First-principles data

At the HSE06 level, La4PTe3 (Cmmm) (remark: without LO-TO splitting) shows a highest zone-center phonon frequency of 257 cm-1.
At the MACE-MPA-0 (machine-learned potential) level, Li<sub>4</sub>SrCS (P-6m2, No. 187) (remark: without LO-TO splitting) shows a highest zone-center phonon frequency of 542 cm-1.
At the PBEsol level, MgCu<sub>2</sub>I<sub>4</sub> (I-42m, No. 121) (remark: without LO-TO splitting) shows a highest zone-center phonon frequency of 251 cm-1.
At the PBEsol level, PdAgSn6 (R-3) (remark: without LO-TO splitting) shows a highest zone-center phonon frequency of 186 cm-1.
According to PBEsol, ZnSnP<sub>14</sub> (Pnma, No. 62) (-3% strain applied along the [010] axis) (remark: without LO-TO splitting) has a highest zone-center phonon frequency of 485 cm-1.
According to PET-OMAD-S (machine-learned potential), AuHgS (Cmcm, No. 63) (remark: doubtful: it relaxed to a cell whose proportions differ from the given one's by over 8%; without LO-TO splitting) has a highest zone-center phonon frequency of 351 cm-1.
According to PBEsol, Mn<sub>2</sub>CoSi (I4/mmm, No. 139) (remark: doubtful; without LO-TO splitting) has a highest zone-center phonon frequency of 362 cm-1.
At the LDA level, TaCd (Cmme, No. 67) (remark: without LO-TO splitting) shows a highest zone-center phonon frequency of 190 cm-1.